DFT results

Q: What does r2SCAN+rVV10 give for CoSbS (P213)?
A: The formation energy is -0.39 eV per atom.

Task: estimate the r2SCAN+rVV10 result for Na8As2Se (C2/m).
Answer: formation energy -0.71 eV per atom

Task: estimate the r²SCAN result for LaNi3Rh2 (Cmmm).
Answer: formation energy -0.33 eV per atom

Task: estimate the r²SCAN result for double perovskite Cs2KInF6.
Answer: formation energy -3.02 eV per atom

Q: What does r²SCAN give for Rb3AlO3 (C2/m)?
A: The formation energy is -2.11 eV per atom.

Q: What does HSEsol give for Ag2BeSnTe4 (I-4)?
A: The formation energy is -0.27 eV per atom.

Q: What does r2SCAN+rVV10 give for TlIn3Bi4 (P-43m) (spin-paired calculation)?
A: The formation energy is 0.04 eV per atom.

Task: estimate the r2SCAN+rVV10 result for Th2OsSn (P4/mmm).
Answer: formation energy -0.42 eV per atom

Q: What does r2SCAN+rVV10 give for Rb2Th(AsO4)2 (P21/c)?
A: The formation energy is -2.35 eV per atom.

Q: What does r²SCAN give for Fe5Ni2 (R-3m)?
A: The formation energy is -0.03 eV per atom.

Q: What does r²SCAN give for CsVOF3 (Pbam)?
A: The formation energy is -3.09 eV per atom.

Task: estimate the HSEsol result for BiAsTeSe2 (R3m).
Answer: formation energy -0.21 eV per atom

Q: What does r2SCAN+rVV10 give for KLiSO4 (P31c)?
A: The formation energy is -2.09 eV per atom.

Task: estimate the r²SCAN result for Li3WO4 (P2/c).
Answer: formation energy -2.26 eV per atom

Task: estimate the r²SCAN result for inverse Heusler Fe2CoGe.
Answer: formation energy -0.09 eV per atom

Q: What does r²SCAN give for Ca2Cu2Sn (Cmmm)?
A: The formation energy is -0.34 eV per atom.

Q: What does r²SCAN give for YSb3S6 (P21/m)?
A: The formation energy is -0.78 eV per atom.

Q: What does r²SCAN give for SrPdSn3 (I4mm)?
A: The formation energy is -0.59 eV per atom.

Task: estimate the r2SCAN+U+rVV10 result for K6Na2MnW6O24·12H2O (R-3m).
Answer: formation energy -1.71 eV per atom

Q: What does r²SCAN give for Zr2TcAl3 (P63/mmc)?
A: The formation energy is -0.61 eV per atom.

Task: estimate the r²SCAN result for Pd3Cu5 (Im-3m).
Answer: formation energy -0.10 eV per atom

Q: What does HSE06 give for Li2Sr9Zn4O14 (C2/m)?
A: The formation energy is -2.29 eV per atom.

Q: What does r²SCAN give for ZrFe6Ge4 (R-3m)?
A: The formation energy is -0.22 eV per atom.

Q: What does r2SCAN+rVV10 give for HgZn2S3 (Fdd2)?
A: The formation energy is -0.71 eV per atom.